Calculated properties

DFT-LDA run on Ni3Cu7 in C2/m, (100) surface, 12.4 Å film finished: density of states N(E) averaged over approximately EF ± 0.2 eV = 0.677 states/eV per atom
HSE06 hybrid DFT run on Al4CuPdSc2(010) slab in Amm2, 10.3 Å film finished: density of states N(E) averaged over approximately EF ± 0.2 eV = 0.307 states/eV per atom